V2Cr2Al5 (Immm)
functional: r²SCAN
remark: doubtful
net magnetic moment μ: 0.22 Bohr magnetons per atom